{"compound": "amorphous 41.3B2O3·24Y2O3·19.8MgO·14.9TiO2", "method": "r2SCAN with HSE06's shift", "remark": "a learned potential made the glass", "calculated Eg (Tauc) [eV]": 4.758, "n(633 nm)": 1.782}